Simulation summary

[r2SCAN] KAg₂BaTe₄ (I4mm, no. 107): D_calc = 5.92 g/cm³, energy relative to the most stable decomposition products = -6 meV atom⁻¹, cohesive energy per atom = 3.08 eV per atom, electronic DOS g(E_F) = 0.24 per eV per atom
[r2SCAN] VSO4 (Cmcm): formation energy per atom = -1.80 eV per atom
[r2SCAN] LiYTe2 (R-3m): theoretical bandgap = 1.36 eV
[PBEsol] LiNi₂H₂ (P3̄m1, no. 164): D_calc = 5.74 g/cm³, electronic DOS g(E_F) = 0.34 per eV per atom